First-principles data

complex of 3-fold coordinated F with an adjacent Mg atom in HfO2 at a chemical potential offset Δμ(O) = −3 eV / VASP (PBEsol, Makov-Payne) (remark: Fermi level 2 eV below the conduction edge) / defect formation energy 0.155 eV